rev-vdW-DF2 run on breakdown of CCHC(O)CHC already adsorbed on ruthenium (0001) into CCHCO* and CHC* (remark: this method missed its lab check) finished: activation barrier relative to the adsorbed reactant = 1.13 eV